DFT results

## low-density amorphous InGaZnO4 (5.24 g/cm³), O atom (bonded to 3 In; 3.64 Å from the defect) at an O vacancy (charge 0; the missing O was bonded to 1 In, 1 Ga and 2 Zn; nearest metals Ga at 1.5 Å, In at 1.9 Å, Zn at 2.4 Å, Zn at 2.5 Å and Zn at 3.6 Å)
r2SCAN meta-GGA results
remark: not checked against measurements; a learned potential made the glass; with the core hole its sign may differ
initial-state chemical shift of the O 1s binding energy from its mean in the defect-free film: 0.02 eV
initial-state contribution to the O 1s binding energy shift, referenced to the same atom with no defect present: -0.20 eV